Computed values

We ran hybrid DFT (HSE06) on wurtzite Zn0.67Mg0.33O:Sc with 8.33% cation-site substitution and 4.17% of cation sites vacant for charge compensation (0 GPa, Zn26Mg16Sc4O48 quasirandom supercell, single configuration) (remark: not checked against measurements) and found that its ε_⊥(0) relative to c at fixed strain is 7.18 and its c-axis static dielectric constant, strain-clamped is 10.63. We ran hybrid DFT (HSE06) on wurtzite ZnS alloyed with Cd at 8.33% of the cation sites (0 GPa, Zn44Cd4S48 quasirandom supercell, single configuration) (remark: not checked against measurements) and found that its ε_⊥(0) relative to c at fixed strain is 8.17, its c-axis static dielectric constant, strain-clamped is 8.70, its high-frequency dielectric constant perpendicular to the c axis is 5.08 and its electronic contribution-only relative permittivity ε_∞,33, 3 ∥ c is 5.17.